First-principles data

SevenNet-0 (machine-learned potential) run on TlInTiF₆ (Cm), neutral vacancy on the fluorine sublattice (site 1 of 4), 36-atom cell, from the pure elements finished: formation energy = 4.09 eV
HSE06 run on durangite (NaAlAsO₄F), (010) surface, 8.5 Å film finished: electron affinity = 3.61 eV
PBEsol run on InGa₃N₂As₂ (R3m) finished: lowest optical phonon at the zone centre (negative if imaginary) = 28.99 cm⁻¹
MACE-MPA-0 (machine-learned potential) run on V₈Co (I4/mmm), (110) surface, 12.3 Å film finished: surface energy = 2.60 J/m2